Simulation summary

compound; space group; case; functional; result
CaSc2O4; Cmcm; (130) surface; r²SCAN; ionization potential (IP) 4.9 eV
η-Zn2Mg; P63/mmc; (20-23)-oriented surface; r²SCAN; surface energy per unit area 1.0 J m-2
SiTeS; Pnnn; -; r²SCAN+D4; mean atomic volume 30 A^3/atom
AlSc3; P4/mmm; -; r²SCAN; "theoretical density 3.00 g/cc; energy above the convex hull of competing phases 70 meV/atom; cohesive energy 4.14 eV/atom; DOS at the Fermi level 0.60 per eV per atom"